{"compound": "non-crystalline HfO2 with 6.7 surface OH groups per square nanometer", "system": "reaction O-H* + HfCpCl3 → O-HfCl3* + CpH (HfCpCl3 = trichloro(cyclopentadienyl)hafnium) at a full inhibitor layer of aniline (bound by aniline + OH* → C6H6N* + H2O; 4.2 per nm²), less one molecule per cell,, 10 Pa gas pressure, 1.19 nm² cell", "method": "transition-state theory on optB88-vdW//r²SCAN+rVV10", "remark": "not checked against measurements; one patch of a glass that a learned potential made; with estimated vibrations", "log10[k(250 °C)/s⁻¹] for the adsorbed precursor state reacting": -0.6}
{"compound": "clean TiN(100)", "system": "reaction MoCl5 → MoCl4* + Cl* at a full inhibitor layer of diethyl disulfide (bound by Et2S2 → 2 C2H5S*; 2.8 per nm²), surface cell area 1.78 nm²", "method": "optB88-vdW//r²SCAN+rVV10", "remark": "not checked against measurements; the top may be a constrained point on the way into the layer", "apparent barrier (transition state vs. separated reactants) [eV]": -0.83, "shift of the transition-state energy by the inhibitor, inhibited less uninhibited surface, each at its best site [eV]": 4.24}
{"compound": "clean Cu(111) surface", "system": "reaction Ru(dmpd)2 → C14H21Ru* + H* (by C-H scission; Ru(dmpd)2 = bis(2,4-dimethylpentadienyl)ruthenium) at a full inhibitor layer of aniline (bound by aniline → C6H6N* + ½ H2; 5.4 per nm²), less one molecule per cell,, 10 Pa gas pressure, 1.48 nm² cell", "method": "transition-state theory on rev-vdW-DF2//r²SCAN+rVV10", "remark": "not checked against measurements; a product has no bond to the surface, and might desorb; with estimated vibrations", "log10(net TOF / s⁻¹) at 150 °C, without competing reactions": -34.8, "log10(net TOF / s⁻¹) at 250 °C, without competing reactions": -28.3, "log10(net TOF / s⁻¹) at 350 °C, without competing reactions": -23.9}
{"compound": "clean W(110) surface", "system": "reaction MoCp2H2 → C10H11Mo* + H* (by C-H scission; MoCp2H2 = bis(cyclopentadienyl)dihydridomolybdenum) at a full inhibitor layer of butanethiol (bound by BuSH → C4H9S* + ½ H2; 6.1 per nm²), surface cell area 1.48 nm²", "method": "rev-vdW-DF2//r²SCAN+rVV10", "remark": "not checked against measurements; from a constrained structure, not a true saddle", "apparent barrier (transition state vs. separated reactants) [eV]": 5.95, "energy barrier with respect to the adsorbed state [eV]": 6.27}
{"compound": "(101) surface of α-cristobalite SiO2 with 4.9 single Si-OH groups per nm²", "system": "reaction O-H* + Ru(PhEt)(Et-chd) → O-Ru(PhEt)(Et-chd·H)* (Ru(PhEt)(Et-chd) = (1-ethyl-1,4-cyclohexadiene)(ethylbenzene)ruthenium), surface cell area 1.63 nm²", "method": "HSE06-D3(BJ)//r²SCAN+rVV10", "remark": "r2SCAN+rVV10 missed its lab check on barriers; a lower path may exist", "energy barrier with respect to the adsorbed state [eV]": 1.12, "apparent barrier (transition state vs. separated reactants) [eV]": 0.05}